amorphous Zn2SiO4, reaction Zn-O + HF → Zn-F + H-O of one molecule with one Zn-O bond, at one 2.03 Å bond picked for a low product, with the attacked Zn bonded to 4 O, and the leaving O to 1 Si and 2 Zn at angles of 91° and 139° to the bond, in the product by r2SCAN+rVV10 (remark: a learned potential made the glass; other bonds change too; the molecule splits at another bond first; the attacked bond doesn't fully break) → separation between the Zn under attack and the departing O 2.47 Å, Zn–F_mol distance at the attacked Zn 1.97 Å, distance between the F of the molecule and the transferred H 2.47 Å, O(leaving)–H(transferred) distance 1.06 Å